Calculated properties

amorphous 2:3:1 indium-gallium-zinc oxide, O atom (bonded to 2 In and 1 Ga; 3.43 Å from the defect) at interstitial H (charge -1; as a hydroxyl; nearest metals Ga at 2.3 Å, Ga at 2.3 Å, Ga at 2.7 Å, In at 2.8 Å and In at 2.9 Å)
functional: HSE06 on r2SCAN geometries
remark: such values missed their lab check; a learned potential made the glass; metals trap two of the electrons, and in HSE06 such forms are almost never as stable as charge +1
quadrupole coupling C_Q of ¹⁷O: 5.55 MHz

amorphous Ga-Zn oxide (Ga:Zn = 1:1), O atom (bonded to 2 Ga and 1 Zn; 3.60 Å from the defect) at interstitial H (charge +1; as a hydroxyl; nearest metals Zn at 2.5 Å, Ga at 2.5 Å, Zn at 2.5 Å, Zn at 2.6 Å and Ga at 2.8 Å)
functional: LAK on r2SCAN geometries
remark: such values missed their lab check; a learned potential made the glass; includes a lasting rearrangement of the glass
quadrupole coupling C_Q of ¹⁷O: -5.34 MHz

indium zinc oxide (amorphous, 2 In per 1 Zn), O atom (bonded to 3 In; to 4 In without the defect; 2.47 Å from the defect) at an O vacancy holding two H (charge +2; as one H on metal and a hydroxyl; the missing O was bonded to 4 In; nearest metals In at 2.1 Å, In at 2.3 Å, In at 2.3 Å, In at 2.7 Å and Zn at 3.7 Å)
functional: LAK on r2SCAN geometries
remark: such values missed their lab check; a learned potential made the glass
quadrupole coupling C_Q of ¹⁷O: 4.68 MHz

indium zinc oxide (amorphous, 1 In per 5 Zn), O atom (bonded to 4 Zn; 2.89 Å from the defect) at an O vacancy (charge 0; the missing O was bonded to 4 Zn; nearest metals Zn at 1.6 Å, Zn at 1.7 Å, Zn at 1.8 Å, Zn at 2.0 Å and Zn at 3.4 Å)
functional: r²SCAN
remark: such values missed their lab check; a learned potential made the glass
quadrupole coupling C_Q of ¹⁷O: 2.04 MHz
field-gradient asymmetry η: 0.46

indium zinc oxide (amorphous, 1 In per 1 Zn), O atom (bonded to 2 In and 2 Zn; 3.27 Å from the defect) (the higher in coupling of 2 such) at an O vacancy with one H 4.2 Å away (charge +1; as H on metal; the missing O was bonded to 3 In and 1 Zn; the metals nearest to the vacant site are In at 2.0 Å, In at 2.3 Å, In at 2.5 Å, Zn at 2.6 Å and Zn at 2.6 Å)
functional: r²SCAN
remark: such values missed their lab check; a learned potential made the glass
quadrupole coupling C_Q of ¹⁷O: 2.63 MHz
field-gradient asymmetry η: 0.33

indium gallium oxide (amorphous, 1 In per 2 Ga), O atom (bonded to 1 In and 2 Ga at 1.80 to 2.20 Å), undefected host, quenched structure no. 4
functional: HSE06 on r2SCAN geometries
remark: such values missed their lab check; a learned potential made the glass
quadrupole coupling C_Q of ¹⁷O: 5.07 MHz

amorphous 2:1:3 indium-gallium-zinc oxide, O atom (bonded to 1 Ga and 3 Zn at 1.90 to 2.11 Å), undefected host, quenched structure no. 3
functional: r²SCAN
remark: such values missed their lab check; a learned potential made the glass
quadrupole coupling C_Q of ¹⁷O: -1.70 MHz
field-gradient asymmetry η: 0.64

indium gallium oxide (amorphous, 1 In per 5 Ga), O atom (bonded to 3 Ga; 3.86 Å from the defect) at an O vacancy with two H 3.9 and 4.1 Å away (charge 0; as two H on metals; the missing O was bonded to 3 Ga; the metals nearest to the vacant site are Ga at 2.1 Å, Ga at 2.1 Å, Ga at 2.8 Å, Ga at 2.9 Å and Ga at 2.9 Å)
functional: HSE06 on r2SCAN geometries
remark: such values missed their lab check; a learned potential made the glass; includes a lasting rearrangement of the glass
quadrupole coupling C_Q of ¹⁷O: 5.27 MHz